[PET-OMat-S (machine-learned potential)] intermetallic TiRhCuSn in F-43m (remark: doubtful: the cell is unstable against strain in DFT): G_H = 26.62 GPa, isotropic Young's modulus in the Voigt–Reuss–Hill (VRH) scheme = 75.38 GPa, single-crystal elastic constant C11 = 157.7 GPa, single-crystal elastic constant C12 = 145.6 GPa, single-crystal elastic constant C44 = 62.81 GPa, Poisson's ratio ν_H in the Hill approximation = 0.416
[PBEsol] intermetallic Ta2W3Mo2 in C2/m, neutral tungsten vacancy defect (8-fold site), 28-atom supercell, referenced to the pure elements (remark: doubtful): E_form = 4.06 eV
[MS1] zirconium niobium ruthenium carbide ZrNbRuC in P-6m2: electronic density of states near the Fermi level (within about 0.4 eV) = 0.606 states/eV per atom
[GAM] CdS2Te2Zn3 in Pm, neutral tellurium-on-zinc antisite (site 3 of 3), 32-atom supercell, referenced to the pure elements (remark: doubtful: it includes the strain energy of another functional's geometry): E_form = 3.07 eV
[MACE-MPA-0 (machine-learned potential)] Ho2O2Sb in I4/mmm: volume per atom = 19.2 Å^3/atom
[PBEsol] intermetallic TiNb2Ga2 in P4/mbm, zirconium atom occupying a titanium lattice site, 1 out of 6: electronic density of states near the Fermi level (within about 0.4 eV) = 0.728 states/eV per atom
[HSE06] BaLaAu4, (11-20) film, about 7 Å thick (on the ordered crystal's own axes), with Ag for the outermost Au: theoretical band gap = 0.00 eV
[PET-MAD-S 1.6 (machine-learned potential)] iridium rhodium sulfide IrRh2S8 in P-1: volume per atom = 16.6 Å^3/atom
[HSE06] LiLuSTe(11-20) slab in P3m1, 8.2 Å thick: mean nearest-neighbor separation = 2.528 Å, slab thickness between the outermost nuclei = 6.832 Å, minimum nearest-neighbour distance = 2.344 Å
[r²SCAN] intermetallic CrAl12(001) slab in Im-3, 3.7 Å thick: γ_surf = 1.15 J m-2
[HSE06] gadolinium niobium oxide GdNbO4 in C2/c, (110) facet, 14.4 Å thick (remark: doubtful: it includes the strain energy of another functional's geometry): γ_surf = 1.07 J m-2
[r²SCAN] Sc8InS4 in I4/m, (101) surface, 6.9 Å film: work function Φ = 3.13 eV